{"compound": "In-Zn-O in the amorphous phase (In:Zn at. ratio 1:1)", "system": "O atom (bonded to 2 In and 2 Zn; to 2 In and 3 Zn without the defect; 3.38 Å from the defect) at an O vacancy (charge +2; the missing O was bonded to 1 In and 3 Zn; nearest metals Zn at 2.0 Å, Zn at 2.2 Å, Zn at 2.5 Å, In at 2.6 Å and Zn at 3.4 Å)", "method": "r2SCAN", "remark": "such values missed their lab check; a learned potential made the glass", "oxygen-17 quadrupolar coupling C_Q [MHz]": -1.95, "quadrupolar asymmetry": 0.80}
{"compound": "baddeleyite-type hafnium(IV) oxide", "system": "calcium-nitrogen pair (Ca(Hf)–N(O)), charge +2, at a 3-fold site of O, C1 symmetry, local vibrational mode: the highest of 2", "method": "r2SCAN", "remark": "its lab check passed, but had no case like this", "harmonic vibrational wavenumber [cm-1]": 1072, "localised-mode wavenumber in the harmonic approximation for ¹⁵N rather than ¹⁴N on the defect's N site [cm-1]": 1051, "harmonic frequency ω with an O atom 1.35 Å away from the defect's N labeled as ¹⁸O instead of ¹⁶O [cm-1]": 1055}
{"compound": "Ga-Zn-O in the amorphous phase (Ga:Zn at. ratio 1:5)", "system": "random atom, non-defective", "method": "r²SCAN ΔSCF", "remark": "not checked against measurements; a learned potential made the glass", "Ga 2p ⟨ΔEb⟩ over 4 sites (zero at the mean Ga binding energy of the film without defects) [eV]": -0.08, "lowest Ga 2p core-level shift among 4 sites, relative to the mean Ga 2p binding energy of the defect-free film [eV]": -0.29, "highest of 4 site-resolved gallium 2p binding-energy shifts, with the gallium mean in the defect-free film taken as zero [eV]": 0.09, "Ga 2p XPS BE shift variability between sites (1 SD, n = 4) [eV]": 0.19, "O 1s ⟨ΔEb⟩ over 16 sites (zero at the mean O binding energy of the film without defects) [eV]": 0.13, "lowest O 1s core-level shift among 16 sites, relative to the mean O 1s binding energy of the defect-free film [eV]": -0.27}
{"compound": "gas-phase reaction Ti(N(CH3)2)3Cp → Ti(N(CH3)2)3 + Cp", "method": "a collision-limit estimate on r²SCAN-D4//PBE0-D3(BJ) with Lindemann falloff", "remark": "not checked against measurements", "log k upper limit (base 10, k in s⁻¹) at 300 °C and 100 Pa N2": -9.5}
{"compound": "low-density amorphous InGaZnO4 (5.24 g/cm³)", "system": "O atom (bonded to 1 In, 1 Ga and 1 Zn; 2.60 Å from the defect) at interstitial H (charge -1; as H on metal; nearest metals Zn at 1.8 Å, In at 1.9 Å, Zn at 2.7 Å, Ga at 2.7 Å and In at 2.8 Å)", "method": "HSE06 on r²SCAN geometries", "remark": "such values missed their lab check; a learned potential made the glass; usually not the lowest form at this charge; includes a lasting rearrangement of the glass", "oxygen-17 quadrupolar coupling C_Q [MHz]": 5.43}
{"compound": "Cl on O's site in amorphous In-Ga oxide (In:Ga = 1:5)", "system": "at an O site originally bonded to Ga at 1.91 Å, Ga at 2.06 Å, Ga at 2.07 Å, In at 2.33 Å, Fermi level at the conduction band minimum, against ½Cl2 and ½O2", "method": "HSE06", "remark": "a learned potential made the glass; not checked against measurements; one site in one model; includes a lasting rearrangement of the glass", "energy required to form the defect in charge state +1 [eV]": 2.09, "energy required to form the defect in charge state -1 [eV]": 3.59}
{"compound": "CH3N(C)CH2 adsorbed on the Mo (110) facet", "method": "rev-vdW-DF2", "remark": "this method missed its lab check", "E_f [CH4(g)/NH3(g)/H2(g) reference] [eV]": 2.27}
{"compound": "F⁻-induced Ga–N bond scission in the GaN model cluster Ga(OH)2(H2O)-NHGa(OH)2(H2O) in water", "system": "extra explicit waters: 3, etchant: 1 M, path: new group binds to the metal first", "method": "B3LYP-D4/C-PCM", "remark": "this method missed its lab check; the metal has fewer neighbors than in many solids, so may react far more easily than its film; the metal may hold too few waters; ωB97M-V's barriers on metals are below measured ones; forms with a further bridge, which can be much lower, were left out", "G(top) − G(bottom) at 25 °C for the two points that set the ωB97M-V barrier [kJ/mol]": 60.4}
{"compound": "c-elemental silicon", "system": "substitutional copper, charge +1, spin 1, about C3v symmetry, nucleus: Si with 4 Si at 2.36 Å, 7.7 Å from the atom with the most spin, mean of 6 alike", "method": "PBEsol on HSE06 geometries", "remark": "the ground state is unsure; the isotropic part lacks core polarization", "isotropic ²⁹Si hyperfine parameter A_iso [MHz]": -2.00, "axial spin-dipolar term b of the ²⁹Si A-tensor (A∥ = a_iso + 2b) [MHz]": -1.00}
{"compound": "gaseous BH3(OH2)⁻", "system": "doublet, in loosely held pieces, anion of: aquatrihydridoboron", "method": "ωB97X-D3(BJ)", "remark": "the ion is at best metastable", "q_Hirshfeld(B) [e]": -0.39, "Hirshfeld ρs(B)": 0.69}
{"compound": "CaNi2Ge2", "space_group": "#139", "system": "monocrystalline with (001) top facet, current flow along [100], zero surface specularity", "method": "r²SCAN + a Boltzmann size-effect model", "remark": "not checked against measurements; its bulk resistivity comes from a calculation that missed its lab check", "resistivity at 295 K for a film thickness of 5 nm [μΩ-cm]": 26.9, "resistivity at 295 K for a film thickness of 10 nm [μΩ-cm]": 23.4, "resistivity at 295 K for a film thickness of 20 nm [μΩ-cm]": 21.5}
{"compound": "amorphous SiO2 with 4.1 Si-CH3 groups/nm²", "system": "surface Si atom (bonded to 2 O and C, and to Cl of the adsorbate; 1.9 Å below the adsorbate-free surface's top heavy atom) beside reacted ZrCl4 (split into Cl3Zr (on O) and Cl (on Si)), 0.69 nm⁻² coverage", "method": "PBEsol ΔSCF on r²SCAN+rVV10 geometries", "remark": "its lab check passed, but had no case like this; one small patch, and a learned potential made the glass; other products may be lower", "Si 2p3/2 BE (vs. E_vac of the adsorbate-free surface, one-point calibration to experiment) [eV]": 107.38, "Si 2p3/2 chemical shift referenced to the substrate's own Si 2p3/2 line [eV]": -0.46}